PuPbSr2O6 (space group #14) was studied in r2SCAN+U, where its principal component of the electric field gradient at the strontium site equals -6.01 ×10²¹ V/m², its EFG asymmetry (Sr) equals 0.79, its unsigned quadrupole coupling constant (QCC) of Sr equals 44.4 MHz, its highest pure quadrupole resonance frequency of strontium equals 7.00 MHz, its principal component of the electric field gradient at the lead site equals 6.54 ×10²¹ V/m² and its EFG asymmetry (Pb) equals 0.98.